{"formula": "ScCo2", "sg": "Fd-3m", "case": "neutral Sc-on-Co antisite, 24-atom cell", "xc": "HSEsol", "remark": "doubtful: the cells may be in different spin or electronic states, so their differences needn't come from the stated change", "density of states within about 0.4 eV of the Fermi energy [states/eV per atom]": 0.408, "spin polarization near E_F [%]": 0.13, "net μ_spin per cell [Bohr magnetons]": 17.83, "maximum local spin moment [Bohr magnetons]": 1.845}